| compound | case | method | remark | majority-channel Nb d-level centroid in the conduction band, E − E_VBM [eV] | bottom edge of the Nb d level (majority spin) in the CB relative to the VBM [eV] | maximum energy of the majority-spin Nb d-like conduction-band resonance above E_VBM [eV] | majority-channel occupation of the conduction-band Nb d level [%] | PDOS weight on Nb of the majority-spin Nb-d conduction-band level [%] |
|---|---|---|---|---|---|---|---|---|
| Nb-doped α-Ga2O3 (R-3c) with 3.12% of the Ga sites substituted (1.3×10²¹ cm⁻³) | periodically repeated neutral dopants, lattice constants fixed at the undoped r2SCAN values, no SOC | LAK on r2SCAN geometries | not checked against measurements | 4.98 | 4.95 | 5.00 | 0.0 | 79 |